Simulation summary

According to DFT (r2SCAN), Sc₂Mn₂Ni₁₅ in R-3m has a nearest neighbours (Ni–Ni) of 2.34 Å, a nearest neighbours (Mn–Ni) of 2.47 Å and a nearest neighbours (Sc–Ni) of 2.85 Å.
According to DFT (r2SCAN), VCr2Fe in F-43m has a nearest neighbours (Cr–Cr) of 2.56 Å, a nearest neighbours (Cr–Fe) of 2.56 Å and a nearest neighbours (V–Cr) of 2.56 Å.
According to DFT (r2SCAN), K₂SrOsO₅ in Immm has a nearest neighbours (Os–O) of 1.91 Å, a nearest neighbours (K–O) of 2.67 Å and a nearest neighbours (Sr–O) of 2.75 Å.
According to r²SCAN+rVV10, Ba₂MnHfSe₅ in Cmc2₁ has a nearest neighbours (Mn–Se) of 2.44 Å, a nearest neighbours (Hf–Se) of 2.60 Å and a nearest neighbours (Ba–Se) of 3.16 Å.
According to DFT (r2SCAN), AuGa in Pnma has a nearest neighbours (Au–Ga) of 2.60 Å.
According to DFT (r2SCAN), La₅RhIn₂ in Pbam has a nearest neighbours (La–Rh) of 2.73 Å and a nearest neighbours (La–In) of 3.33 Å.
According to DFT (r2SCAN), Mg5PdAu4 in P4/mmm has a nearest neighbours (Mg–Pd) of 2.75 Å and a nearest neighbours (Mg–Au) of 2.82 Å.
At the DFT (r2SCAN) level, Nd2As4O9 in P-1 shows a nearest neighbours (As–O) of 1.72 Å and a nearest neighbours (Nd–O) of 2.38 Å.
According to DFT (r2SCAN), Hf₂RuZn in P4/mmm has a nearest neighbours (Hf–Ru) of 2.80 Å and a nearest neighbours (Hf–Zn) of 2.85 Å.
At the DFT (r2SCAN) level, Y₈GaAs₃Se₄ in R-3m shows a nearest neighbours (Y–Ga) of 2.83 Å, a nearest neighbours (Y–As) of 2.86 Å and a nearest neighbours (Y–Se) of 2.95 Å.
At the DFT (r2SCAN) level, Nb₂FePd in P4/mmm shows a nearest neighbours (Nb–Fe) of 2.63 Å and a nearest neighbours (Nb–Pd) of 2.88 Å.
According to r²SCAN+rVV10, C₁₂H₅Cl₂N₅O₇ in P-1 has a nearest neighbours (C–H) of 1.08 Å, a nearest neighbours (O–N) of 1.22 Å, a nearest neighbours (N–N) of 1.28 Å, a nearest neighbours (C–C) of 1.38 Å and a nearest neighbours (C–Cl) of 1.71 Å.
At the DFT (r2SCAN) level, TiNb₂Rh₃ in Cmmm shows a nearest neighbours (Ti–Rh) of 2.62 Å and a nearest neighbours (Nb–Rh) of 2.66 Å.
At the r²SCAN+rVV10 level, Na₂Sc₂ZrSe₆ in C2/m shows a nearest neighbours (Zr–Se) of 2.69 Å, a nearest neighbours (Sc–Se) of 2.71 Å and a nearest neighbours (Na–Se) of 2.95 Å.
According to DFT (r2SCAN), Co₂Ni₃Pt₂ in C2/m has a nearest neighbours (Co–Co) of 2.50 Å, a nearest neighbours (Ni–Pt) of 2.53 Å and a nearest neighbours (Ni–Ni) of 2.56 Å.
At the DFT (r2SCAN) level, TmCoGe2 in Cmcm shows a nearest neighbours (Co–Ge) of 2.22 Å and a nearest neighbours (Tm–Ge) of 3.05 Å.
At the DFT (r2SCAN) level, YbSiF₇ in P2₁ shows a nearest neighbours (Si–F) of 1.68 Å and a nearest neighbours (Yb–F) of 2.12 Å.
At the DFT (r2SCAN) level, Sc2ZrAu6 in C2/m shows a nearest neighbours (Zr–Au) of 2.86 Å, a nearest neighbours (Au–Au) of 2.87 Å and a nearest neighbours (Sc–Au) of 2.88 Å.
At the DFT (r2SCAN) level, BaMg₃Ir in Pm-3m shows a nearest neighbours (Mg–Ir) of 2.57 Å and a nearest neighbours (Ba–Mg) of 3.63 Å.
According to r²SCAN+U, MnP₂O₇ in P-1 has a nearest neighbours (P–O) of 1.51 Å and a nearest neighbours (Mn–O) of 1.87 Å.
According to r²SCAN+rVV10, K4U3TiS8 in R-3m has a nearest neighbours (Ti–S) of 2.66 Å, a nearest neighbours (U–S) of 2.77 Å and a nearest neighbours (K–S) of 3.13 Å.
According to DFT (r2SCAN), ScOs₃B₄ in Cmcm has a nearest neighbours (B–B) of 2.03 Å, a nearest neighbours (Os–B) of 2.19 Å and a nearest neighbours (Sc–B) of 2.59 Å.
At the r²SCAN+rVV10 level, RaCuCmS₃ in Cmcm shows a nearest neighbours (Cu–S) of 2.34 Å, a nearest neighbours (Cm–S) of 2.73 Å and a nearest neighbours (Ra–S) of 3.22 Å.
At the DFT (r2SCAN) level, PdPtZn₂ in P4/mmm shows a nearest neighbours (Pd–Zn) of 2.65 Å and a nearest neighbours (Pt–Zn) of 2.65 Å.